Compound & Theory & Remark & E$_{b}$ (positive means attraction) for neutral defects [eV] \\
\hline
Nb substituting for Mo next to Cl substituting for S in free-standing single-layer 2H-MoS$_{2}$ & rev-vdW-DF2 & not checked against measurements & 1.80 \\